Calculated properties

Q: What does r2SCAN give for Si3Ge (P-4m2) with Tl on 1.04% of the Si sites (3.8×10²⁰ cm⁻³) (ordered alloy, periodic array of neutral dopants, site beside 2 Si and 2 Ge, at the undoped r2SCAN lattice, site symmetry mm2) (remark: not checked against measurements; another form is close in energy, and other methods may prefer it)?
A: The change from spin-orbit coupling in the Fermi level's depth in the band (undoped host with as many holes in rigid bands) is 0.036 eV.

Q: What does r2SCAN give for Si3Ge (P-4m2) with As on 1.04% of the Si sites (3.8×10²⁰ cm⁻³) (ordered alloy, periodic array of neutral dopants, site beside 2 Si and 2 Ge, at the undoped r2SCAN lattice, site symmetry mm2) (remark: not checked against measurements; another form is close in energy, and other methods may prefer it)?
A: The change from spin-orbit coupling in the Fermi level's depth in the band (undoped host with as many electrons in rigid bands) is -0.001 eV.

Q: What does r2SCAN give for BN in the cubic F-43m structure with 1.56% of the N atoms replaced by S (1.3×10²¹ cm⁻³) (periodically doped with neutral impurities, r2SCAN cell parameters from before doping) (remark: not checked against measurements)?
A: The change from spin-orbit coupling in the Fermi level's depth in the band (undoped host with as many electrons in rigid bands) is 0.000 eV.

Q: What does r²SCAN on r²SCAN+rVV10 geometries give for 2H-MoSe2 (P63/mmc) with Cl on 2.08% of the Se sites (6.7×10²⁰ cm⁻³) (bulk layered crystal, periodic array of neutral dopants, at the undoped r2SCAN+rVV10 lattice, site symmetry 3m) (remark: not checked against measurements; another form is close in energy, and other methods may prefer it)?
A: The change from spin-orbit coupling in the Fermi level's depth in the band (undoped host with as many electrons in rigid bands) is -0.001 eV.

Q: What does r2SCAN give for Be-doped InAlP<sub>2</sub> (P-4m2, 3.12% of Al sites substituted, 3.4×10²⁰ cm⁻³) (ordered alloy phase, periodic dopants in the neutral charge state, lattice vectors of the r2SCAN-relaxed undoped host) (remark: not checked against measurements)?
A: The change from spin-orbit coupling in the Fermi level's depth in the band (undoped host with as many holes in rigid bands) is 0.024 eV.

Q: What does r2SCAN give for fluorine-doped cubic-phase SrTiO<sub>3</sub> (Pm-3m) (F on 1.23% of O sites, 6.2×10²⁰ F atoms per cm³) (periodically doped with neutral impurities, r2SCAN cell parameters from before doping) (remark: not checked against measurements; forms that distort the whole host were lower)?
A: The change from spin-orbit coupling in the Fermi level's depth in the band (undoped host with as many electrons in rigid bands) is 0.009 eV.

Task: estimate the r2SCAN result for InSb (F-43m) with C on 6.25% of the Sb sites (9.0×10²⁰ cm⁻³) (periodic array of neutral dopants, at the undoped r2SCAN+rVV10 lattice) (remark: not checked against measurements).
Answer: change from spin-orbit coupling in the Fermi level's depth in the band (undoped host with as many holes in rigid bands) 0.196 eV

Task: estimate the r2SCAN result for ZnTe (F-43m) with Cl on 6.25% of the Te sites (1.1×10²¹ cm⁻³) (periodic array of neutral dopants, at the undoped r2SCAN+rVV10 lattice) (remark: not checked against measurements).
Answer: change from spin-orbit coupling in the Fermi level's depth in the band (undoped host with as many electrons in rigid bands) -0.004 eV

Task: estimate the r2SCAN result for Si-doped BP (F-43m, 3.12% of P sites substituted, 1.3×10²¹ cm⁻³) (periodically doped with neutral impurities, r2SCAN cell parameters from before doping) (remark: not checked against measurements).
Answer: change from spin-orbit coupling in the Fermi level's depth in the band (undoped host with as many holes in rigid bands) 0.014 eV

Task: estimate the r2SCAN result for cubic ZnS (F-43m) with Al on 1.56% of the Zn sites (4.0×10²⁰ cm⁻³) (periodic array of neutral dopants, at the undoped r2SCAN lattice) (remark: not checked against measurements).
Answer: change from spin-orbit coupling in the Fermi level's depth in the band (undoped host with as many electrons in rigid bands) 0.000 eV

Q: What does r2SCAN give for MgZnO2 (Pmc21) with Ga on 12.5% of the Mg sites (2.6×10²¹ cm⁻³) (ordered alloy, periodic array of neutral dopants, at the undoped r2SCAN lattice) (remark: not checked against measurements)?
A: The change from spin-orbit coupling in the Fermi level's depth in the band (undoped host with as many electrons in rigid bands) is -0.001 eV.

Q: What does r²SCAN on r²SCAN+rVV10 geometries give for 2H-MoTe2 (P63/mmc) with I on 2.08% of the Te sites (5.4×10²⁰ cm⁻³) (bulk layered crystal, periodic array of neutral dopants, at the undoped r2SCAN+rVV10 lattice) (remark: not checked against measurements)?
A: The change from spin-orbit coupling in the Fermi level's depth in the band (undoped host with as many electrons in rigid bands) is -0.005 eV.

Task: estimate the r²SCAN on r²SCAN+rVV10 geometries result for Sb-substituted 2H-MoS<sub>2</sub> (P63/mmc, 1% of S replaced, N_Sb = 3.7×10²⁰ cm⁻³) (undoped r2SCAN+rVV10 cell shape and volume, layered bulk with periodically placed neutral dopants) (remark: not checked against measurements).
Answer: change from spin-orbit coupling in the Fermi level's depth in the band (undoped host with as many holes in rigid bands) 0.000 eV